Simulation summary

[r²SCAN] Co4GaAl3 (Im-3m): B_0 = 177 GPa
[r2SCAN+rVV10] LaMn2ThTe8 (No. 99): B_0 = 31 GPa
[r²SCAN] Ag2BeSnS4 (No. 82): B_0 = 66 GPa
[r2SCAN+U] Ni(BrO3)2 (No. 205): B_0 = 38 GPa
[r²SCAN] Rb3Ba4AgHf2Zr2Nb4O24 (No. 35): B_0 = 171 GPa
[r²SCAN] Ta2Ni4Pt (C2/m): B_0 = 244 GPa
[LDA] SrGaSn (No. 186): B_0 = 47 GPa
[r²SCAN] Mg2NbO2F3 (No. 31): B_0 = 79 GPa
[r²SCAN] Ta16B15 (Imm2): B_0 = 289 GPa
[r²SCAN] KAg5Si3O9 (No. 19): B_0 = 44 GPa
[r2SCAN+rVV10] YSc2Au3Sb4 (No. 122): B_0 = 92 GPa
[r²SCAN] Pa3Rh3Sb4 (No. 220): B_0 = 138 GPa
[GGA-PBEsol] CaHfZrN3 (C2/m): B_0 = 212 GPa
[r2SCAN+U] MgMn5O7F (No. 160): B_0 = 144 GPa
[r2SCAN+rVV10] K2HgCl4 (No. 55): B_0 = 23 GPa
[r²SCAN] Rb2Se2O7 (No. 15): B_0 = 22 GPa
[r2SCAN+rVV10] GeSb2Se4 (No. 160): B_0 = 37 GPa
[r2SCAN+rVV10] NaLiZnGeSe4 (No. 82): B_0 = 34 GPa
[r2SCAN+rVV10] Ag3Mg2AuGe2Te8 (No. 81): B_0 = 46 GPa
[r²SCAN] AlZr8N7 (No. 194): B_0 = 219 GPa
[r²SCAN] Sr3MoO6 (P1): B_0 = 101 GPa
[r2SCAN+rVV10] Hf3Sn5S12 (P-1): B_0 = 77 GPa
[r²SCAN] ThHfSnO6 (No. 33): B_0 = 178 GPa
[GGA-PBEsol] MgTi3Ta2N6 (C2/m): B_0 = 295 GPa